First-principles data

Formula  Symmetry  Theory  Remark  Electrical resistivity due to phonon scattering at 295 K, current along a [μΩ-cm]  ρ_ph along the b axis at 295 K [μΩ-cm]  ρ_c(295 K), phonon-limited [μΩ-cm]  Phonon-limited electrical resistivity at 295 K, averaged over directions [μΩ-cm]
orthorhombic BePd3  Cmcm  RPBE + Boltzmann transport  the same calculation in r2SCAN missed its lab check  4.24  6.34  8.84  5.92